Computed values

La2Cu2O5 [Pbam, no. 55] | r2SCAN | shear modulus of elasticity 61 GPa | Young's modulus of elasticity 159 GPa
Hf2TaRe3 [R-3m, no. 166] | r2SCAN | shear modulus of elasticity 84 GPa | Young's modulus of elasticity 227 GPa
SnAs2 [Pnma] | r2SCAN | shear modulus of elasticity 20 GPa | Young's modulus of elasticity 49 GPa
BaMg2Si2O7 [C2/c, no. 15] | r2SCAN | shear modulus of elasticity 43 GPa | Young's modulus of elasticity 106 GPa
Sc4CO3 [Pm-3m] | r2SCAN | shear modulus of elasticity 140 GPa | Young's modulus of elasticity 337 GPa
Sn3Ge5Si2O20 [P2] | r2SCAN | shear modulus of elasticity 139 GPa | Young's modulus of elasticity 349 GPa
Mg2MnAu3Sb3 [Imm2, no. 44] | r2SCAN | shear modulus of elasticity 27 GPa | Young's modulus of elasticity 74 GPa
Ba7(O2)8 [I4/mmm] | r2SCAN+rVV10 | shear modulus of elasticity 27 GPa | Young's modulus of elasticity 72 GPa